Calculated properties

Formula; System; Functional; Remark; Calculated second-lowest minority-spin in-gap impurity band, mean energy above the VBM [eV]; Calculated bottom of the second-lowest minority-spin impurity band in the gap above the valence band edge [eV]; Calculated maximum energy of the second-lowest minority-spin in-gap impurity band above the VBM [eV]; Filling of the second-lowest minority-spin dopant-induced band in the gap [%]; Tl weight of the second-lowest minority-spin in-gap impurity band [%]; Proportion of the second-lowest in-gap impurity band localised on the neighbours of Tl (minority spin) [%]
Tl-substituted 3C-SiC (F-43m) at a doping level of 1.5×10²¹ atoms/cm³ (3.12% of C lattice positions); periodic array of neutral dopants, at the undoped r2SCAN lattice, no spin-orbit coupling; TASK on r2SCAN geometries; not checked against measurements; 2.13; 1.99; 2.39; 50; 32; 24